Formula; Symmetry; Case; Functional; Remark; Result
gas-phase oxygen transfer Ir(acac)(CO) + N2O → IrO(acac)(CO) + N2; -; acac: acetylacetonate; ωB97M-V//ωB97X-D3(BJ); "this method missed its lab check on activation energies; strong spin-orbit coupling is left out"; enthalpic barrier at 298 K from infinitely separated reactants along the triplet reaction path 61.5 kJ mol⁻¹
gaseous Mo(C2Me2)(CO)4; -; name: (2-butyne)tetracarbonylmolybdenum; ωB97X-D3(BJ); -; zero-point energy 3.274 eV
atomic O on NH2/NH-covered β-Si3N4(0001) (6.0 and 6.0 per square nanometre, respectively); -; coverage 0.67 per nm², reacted: NOH2 (with NH2 from the surface, on Si); RPBE-D3//r2SCAN+rVV10; "not checked against measurements; other products may be lower"; ΔE_ads, reactive, from the gas phase (exothermic < 0) -3.11 eV
free pair of neutral molybdenum and hafnium atoms; -; lowest state identified, atoms colliding head-on, vs. initial relative kinetic energy; scalar-relativistic MP2; "not checked against measurements; lacks spin-orbit coupling, which matters here; far from CCSD(T), as second order isn't enough"; "r_min(E = 3 eV) 1.599 Å; r_min(E = 10 eV) 1.500 Å; r_min(E = 30 eV) 1.350 Å"
one Mg atom on suspended graphene with a hexa-vacancy comprising one hexagonal ring; -; -; r2SCAN+rVV10; "not checked against measurements; the atom falls into the opening, which then holds it; leaving the opening costs more"; permeation barrier across the sheet, referenced to the landing site 0.00 eV
interstitial O in amorphous In-Ga-O with an In/Ga atomic ratio of 1/5; -; site that forms a peroxide in charge state 0, with one O bonded to Ga at 1.89 Å and In at 2.19 Å and the other to Ga at 1.92 and 1.99 Å; HSE06 hybrid DFT; "a learned potential made the glass; not checked against measurements, and a related check on crystals missed; a single hole may be bound too weakly; one site in one model; a lower form of another sort isn't counted"; "(0/-1) defect level below the bottom of the conduction band 1.03 eV; (-1/-2) defect level below the bottom of the conduction band 1.93 eV; (0/-1) defect level above the top of the valence band 2.11 eV; (-1/-2) defect level above the top of the valence band 1.22 eV"
gas-phase reaction YHCl2 → YCl2 + H; -; -; a collision-limit estimate on CCSD(T)//PBE0-D3(BJ); not checked against measurements; "log10 of an upper bound on the high-pressure rate constant in s⁻¹ at 200 °C -16.9; log10 of an upper bound on the high-pressure rate constant in s⁻¹ at 300 °C -11.1; log10 of an upper bound on the high-pressure rate constant in s⁻¹ at 400 °C -7.1"
zinc-blende AlAs; F-43m; N migration by the interstitial mechanism, path: the lowest for long-range travel, charge -1; DFT (PBEsol); not checked against measurements; "lowest principal component of the activation elastic dipole tensor, transition state minus the orientation average of the ground state (positive if the crystal expands) -6.4 eV; middle eigenvalue of ΔP = P_saddle − ⟨P_ground state⟩, with ⟨ ⟩ the average over orientations (positive for lattice expansion) -2.0 eV; maximum eigenvalue of the elastic dipole difference P_saddle − ⟨Pgs⟩, with ⟨ ⟩ the average over orientations (positive = expansive) 3.0 eV"
gas-phase ion-pair formation e⁻ + IrMe(CO)2 → Ir(CO)2⁻ + CH3⁺ + e⁻; -; -; CCSD(T)//ωB97X-D3(BJ); not checked against measurements; 0 K thermochemical limit for the reaction 10.02 eV
gaseous AlBr; -; name: aluminium monobromide; ωB97M-V//ωB97X-D3(BJ); -; "vertical ionisation energy (VIE) 9.16 eV; adiabatic IP 9.09 eV"
Ir(111), with a quarter layer of O in fcc hollows (2×2); -; "surface O atom (bonded to H and 2 Ir; donating an H bond to Br; 0.4 Å above the adsorbate-free surface's top heavy atom) beside reacted HBr (split into Br (on Ir) and H (on O)), coverage 0.98 per nm²"; r2SCAN on r2SCAN+rVV10 geometries; other products may be lower; "atoms-in-molecules (AIM) charge on O in the ground state -1.04 e; O Bader charge (core-hole state, incl. hole charge) -0.79 e"
palladium silicide Pd2Si; P-62m; silicon self-interstitial (Si_i); PBEsol + transition-state theory with r2SCAN vibrations; "the same calculation in r2SCAN missed its lab check on diffusion in compounds; the vibrations may not be converged with the k-points; a lower path may exist; the crystal distorts easily, so it may depend on the cell; may be far off, as the crystal is nearly unstable; an unusually large prefactor, for which the harmonic approximation is untested"; log10 D_defect (cm²/s) at 300 °C, in-plane (⊥ c) -25.6
bare Pt(111); -; one impact of a neutral 6.8 eV Xe atom, incident at 30° from the normal, on a line that passes 1.53 Å from Pt at the top and 1.72 Å from Pt at the top, slab at 0 K, depths below the host's highest atom, negative above it; r2SCAN molecular dynamics; one trajectory, not a mean; "instantaneous separation r between the projectile and its nearest neighbour at 1.3 fs 4.45 Å; instantaneous separation r between the projectile and its nearest neighbour at 24 fs 3.80 Å; instantaneous separation r between the projectile and its nearest neighbour at 44.4 fs 3.21 Å; instantaneous separation r between the projectile and its nearest neighbour at 65.1 fs 2.66 Å; instantaneous separation r between the projectile and its nearest neighbour at 87.5 fs 2.23 Å; instantaneous separation r between the projectile and its nearest neighbour at 92.8 fs 2.20 Å"
amorphous Al2O3 with 7.2 OH per 100 Å² of surface; -; "reaction [C6H6N]* + Mo(MeCp)(CO)2(NO) → [C6H6N]Mo(MeCp)(CO)(NO)* + CO (Mo(MeCp)(CO)2(NO) = dicarbonyl(methylcyclopentadienyl)(nitrosyl)molybdenum) at a full inhibitor layer of aniline (bound by aniline + OH* → C6H6N* + H2O; 4.5 per nm²), less one molecule per cell,, 1.11 nm² slab cell, gas phase at 10 Pa"; transition-state theory on HSE06-D3(BJ)//r2SCAN+rVV10; "not checked against measurements; an unconfirmed saddle; one patch of a glass that a learned potential made; the slab has a lower form; with estimated vibrations"; "Arrhenius activation energy at 250 °C, relative to the adsorbed state 2.22 eV; log10(k/s⁻¹) from the adsorbed state at 250 °C -10.0; log10 of the reverse rate constant in s⁻¹ at 250 °C 1.1; decadic logarithm of the reaction probability per incident molecule at 250 °C -22.5"
gas-phase dissociation SF3Cl⁺ (in loosely held pieces) → SF2Cl⁺ + F; -; -; ωB97M-V//ωB97X-D3(BJ); not checked against measurements; ΔE of dissociation at 0 K 1.48 eV
Ta2O5 in the amorphous state; -; reaction Ta-O + H2 → Ta-H + H-O of one molecule with one Ta-O bond, at one 1.98 Å bond picked for a low transition state and for a low product, with the attacked Ta bonded to 5 O, and the leaving O to 2 Ta at an angle of 105° to the bond, before the molecule comes; r2SCAN+rVV10; a learned potential made the glass; "Bader charge on the attacked Ta atom 2.93 e; QTAIM charge of the leaving O atom -1.16 e"